When the (001) surface of ScRu2P2 (I4/mmm) is calculated with r2SCAN meta-GGA, the surface energy is 1.18 J/m².

We ran r2SCAN meta-GGA on the (102) surface of Co2CuGe2 (Pnma) and found that its surface energy is 1.26 J/m².

When a (111)-oriented surface of Sm₂TlTe (#225) is calculated with r2SCAN meta-GGA, the surface energy is 0.44 J/m².

We ran r²SCAN+rVV10 on a (113)-oriented surface of LaCu₂In₂ (#129) and found that its surface energy is 1.30 J/m².

We ran r²SCAN+rVV10 on a (201)-oriented surface of Ca₃MgTe₄ (#65) and found that its surface energy is 0.43 J/m².

When a (210)-oriented surface of Ba₂Si (#62) is calculated with r2SCAN meta-GGA, the surface energy is 0.55 J/m².

When the (310) surface of Bi2SiO5 (Cmc21) is calculated with r2SCAN meta-GGA, the surface energy is 0.68 J/m².

We ran r²SCAN+rVV10 on a (112)-oriented surface of La₂Te (#139) and found that its surface energy is 0.88 J/m².

We ran r2SCAN meta-GGA on a (311)-oriented surface of spinel ZnSc₂O₄ and found that its surface energy is 1.46 J/m².

When a (10-12)-oriented surface of SrCd₂P₂ (#164) is calculated with r2SCAN meta-GGA, the surface energy is 0.68 J/m².

We ran r2SCAN meta-GGA on a (201)-oriented surface of Sc₅Al₃ (#12) and found that its surface energy is 1.42 J/m².

When a (11-23)-oriented surface of ordered ZnTe₀.₂₅Se₀.₇₅ (#160) is calculated with r²SCAN+rVV10, the surface energy is 0.61 J/m².

We ran r²SCAN+rVV10 on the (114) surface of CaSeO4 (I41/a) and found that its surface energy is 0.81 J/m².

We ran r2SCAN meta-GGA on a (10-1)-oriented surface of Ca₃Si₂O₇ (#14) and found that its surface energy is 0.98 J/m².

We ran r2SCAN meta-GGA on a (2-1-13)-oriented surface of Mg₃GeN₃ (#148) (remark: perhaps lowered by a distortion) and found that its surface energy is 1.13 J/m².

When a (10-11)-oriented surface of Tb₂RhAl₃ (#166) is calculated with r2SCAN meta-GGA, the surface energy is 1.49 J/m².

When the (110) surface of SnAs4O12 (Pbcn) is calculated with r2SCAN meta-GGA, the surface energy is 0.55 J/m².

We ran r2SCAN meta-GGA on a (20-1)-oriented surface of Pd₄AuB (#12) and found that its surface energy is 1.47 J/m².

We ran r2SCAN meta-GGA on a (110)-oriented surface of MgRh₂Sn (#225) and found that its surface energy is 1.37 J/m².

When a (001)-oriented surface of Mn₄Al₁₁ (#2) is calculated with r2SCAN meta-GGA, the surface energy is 1.36 J/m².

We ran r²SCAN+rVV10 on a (101)-oriented surface of defect chalcopyrite CdIn₂Se₄ (#82) (remark: may be polar) and found that its surface energy is 0.57 J/m².

When a (11-20)-oriented surface of antiperovskite Fe₃GaC is calculated with r2SCAN meta-GGA, the surface energy is 2.06 J/m².

When the (031) surface of PdIn6Sn2 (Amm2) is calculated with r²SCAN+rVV10, the surface energy is 0.68 J/m².

We ran r2SCAN meta-GGA on a (0001)-oriented surface of RbGeIO₆ (#149) (remark: may be polar) and found that its surface energy is 1.09 J/m².